Q: What does ωB97M-V/C-PCM//B3LYP-D4 give for Ga-N bond breaking by HF(aq) in GaN modeled as a GaCl2(H2O)-NH2 cluster (3 additional explicit water molecules, 1 M etchant, pathway in which the metal first binds the incoming group) (remark: this method missed its lab check; includes the metal's uptake of water; the metal may hold too few waters)?
A: The G(reactant complex) − G(separated reactants) at 25 °C is 11.7 kJ mol⁻¹, the Gibbs free energy of the first transition state (Ga-F bond formation and H transfer) relative to the separated reactants at 25 °C is 34.2 kJ mol⁻¹, the Gibbs free energy change from the separated reactants to the bond-intact intermediate bearing a new non-water ligand on the metal center at 25 °C is -2.7 kJ mol⁻¹, the ΔG_TS2 (Ga-N breaking + H transfer, T = 25 °C, relative to the free reactants) is 45.8 kJ mol⁻¹ and the relative Gibbs energy of the post-reaction complex (25 °C, separated reactants as zero) is -16.2 kJ mol⁻¹.

Q: What does r²SCAN-D4/SMD//B3LYP-D4 give for the oxidation of the Si-Si bond in the silicon cluster model Si(OH)3-SiH3 by aqueous H2O2/NH3 (3 additional explicit water molecules, 1 M preassociated etchant, stepwise oxidation) (remark: this method missed its lab check)?
A: The G(reactant complex) − G(separated reactants) at 25 °C is 13.3 kJ mol⁻¹, the activation free energy from the separated reactants to the first transition state (Si–O bond formation) at 25 °C is 41.0 kJ mol⁻¹, the relative Gibbs energy of the intermediate adduct (25 °C, separated reactants taken as zero) is 23.5 kJ mol⁻¹, the G_rel of TS2 (Si–O formation + Si–Si scission + O–O scission + H transfer, 25 °C, zero at isolated reactants) is 15.0 kJ mol⁻¹ and the relative Gibbs energy of the post-reaction complex (25 °C, separated reactants as zero) is -523.9 kJ mol⁻¹.

Q: What does ωB97M-V/C-PCM//B3LYP-D4 give for the wet-etch step in which aqueous H2O2 breaks the Ta-O bond of the Ta2O5 cluster model TaO(OH)2-OTaO(OH)2 while keeping its own O-O bond (3 additional explicit water molecules, 1 M etchant, pathway in which the metal first binds the incoming group) (remark: this method missed its lab check; includes the metal's uptake of water; the metal may hold too few waters; forms with a further bridge, which can be much lower, were left out)?
A: The G(reactant complex) − G(separated reactants) at 25 °C is -114.8 kJ mol⁻¹, the activation free energy from the separated reactants to the first transition state (Ta–O bond formation) at 25 °C is -95.5 kJ mol⁻¹, the relative free energy ΔG of IM1 at 25 °C (bond still intact, new ligand other than water at the metal centre, separated reactants taken as zero) is -90.0 kJ mol⁻¹, the ΔG(IM2) relative to isolated reactants (bond unbroken, new metal-bound group other than H₂O, T = 25 °C) is -127.0 kJ mol⁻¹, the ΔG‡ of TS3 for Ta–O formation with H transfer at 25 °C, measured from the separated reactants is -97.4 kJ mol⁻¹ and the IM3 free energy (ΔG) measured from the separate reactants at 25 °C with a new group other than water attached to the metal before bond cleavage is -152.3 kJ mol⁻¹.

Task: estimate the LC-ωPBE-D3(BJ)/SMD//B3LYP-D4 result for the aqueous oxidation of the Si-Si bond of SiH2-SiH2 in the ring SiH2(SiH2)4 (a cluster model of amorphous silicon) by HO2⁻ (3 more waters included explicitly, 1 mol dm⁻³ etchant, oxidation proceeds stepwise) (remark: this method missed its lab check).
Answer: G(reactant complex) − G(separated reactants) at 25 °C 20.3 kJ mol⁻¹, activation free energy from the separated reactants to the first transition state (Si–O bond formation) at 25 °C 32.6 kJ mol⁻¹, relative Gibbs energy of the intermediate adduct (25 °C, separated reactants taken as zero) 20.6 kJ mol⁻¹, G_rel of TS2 (Si–O formation + Si–Si scission + O–O scission + H transfer, 25 °C, zero at isolated reactants) 79.9 kJ mol⁻¹ and relative Gibbs energy of the post-reaction complex (25 °C, separated reactants as zero) -485.6 kJ mol⁻¹

Task: estimate the ωB97M-V/C-PCM//B3LYP-D4 result for the cleavage of the Si–N bond by aqueous OH⁻ in the Si(CH3)3-NHSiH3 cluster model of SiCN (1 M etchant, 3 more waters treated explicitly, associative channel) (remark: this method missed its lab check).
Answer: G(reactant complex) − G(separated reactants) at 25 °C 30.8 kJ mol⁻¹, activation free energy from the separated reactants to the first transition state (Si–O bond formation) at 25 °C 87.4 kJ mol⁻¹, relative Gibbs energy of the intermediate adduct (25 °C, separated reactants taken as zero) 81.5 kJ mol⁻¹, ΔG_TS2 (Si-N breaking + H transfer, T = 25 °C, relative to the free reactants) 95.0 kJ mol⁻¹ and relative Gibbs energy of the post-reaction complex (25 °C, separated reactants as zero) -12.8 kJ mol⁻¹

Q: What does r²SCAN-D4/SMD//B3LYP-D4 give for the aqueous-phase scission of the Si-O linkage by H2PO4⁻ in the Si(CH3)3-OSiH3 cluster representing an organosilicate low-κ dielectric (3 more waters included explicitly, 1 mol dm⁻³ etchant, proceeds directly with no adduct) (remark: this method missed its lab check)?
A: The G(reactant complex) − G(separated reactants) at 25 °C is 21.0 kJ mol⁻¹, the Gibbs energy of the transition state relative to the separated reactants (Si-O forms and Si-O breaks, 25 °C) is 114.4 kJ/mol and the relative Gibbs energy of the post-reaction complex (25 °C, separated reactants as zero) is 10.9 kJ mol⁻¹.

Task: estimate the PBE0-D3(BJ)/SMD//B3LYP-D4 result for Si-C bond breaking in the Si(OH)3-CH2SiH3 model cluster for SiC or SiCO (etch species: OH⁻, solvent: water) (1 M etchant, 6 more waters treated explicitly, associative channel) (remark: this method missed its lab check).
Answer: G(reactant complex) − G(separated reactants) at 25 °C -20.9 kJ mol⁻¹, activation free energy from the separated reactants to the first transition state (Si–O bond formation) at 25 °C 48.3 kJ mol⁻¹, relative Gibbs energy of the intermediate adduct (25 °C, separated reactants taken as zero) 32.2 kJ mol⁻¹, G_rel(TS2) at 25 °C (Si–C bond rupture and H transfer, separated reactants = 0) 95.5 kJ mol⁻¹ and relative Gibbs energy of the post-reaction complex (25 °C, separated reactants as zero) -85.2 kJ mol⁻¹

Q: What does ωB97M-V/SMD//B3LYP-D4 give for the aqueous cleavage of the Si-O bond of Si(OH)3-OSO2OH (a cluster model of SiO2 in sulfuric acid) by water (model with 3 extra explicit waters, reacting associatively in pure water) (remark: this method missed its lab check)?
A: The G(reactant complex) − G(separated reactants) at 25 °C is -35.3 kJ mol⁻¹, the activation free energy from the separated reactants to the first transition state (Si–O bond formation) at 25 °C is -16.0 kJ mol⁻¹, the relative Gibbs energy of the intermediate adduct (25 °C, separated reactants taken as zero) is -18.9 kJ mol⁻¹, the ΔG_TS2 (Si-O breaking + H transfer, T = 25 °C, relative to the free reactants) is 2.2 kJ mol⁻¹ and the relative Gibbs energy of the post-reaction complex (25 °C, separated reactants as zero) is -44.4 kJ mol⁻¹.